DFT results

Calculations on orthorhombic KCuO$_2$(010)/trigonal Nd$_2$O$_2$S(0001) with r2SCAN+rVV10 yield a work of separation of 0.203 J/m², a shortest distance across of 2.84 Å and an interface dipole of -0.648 eV.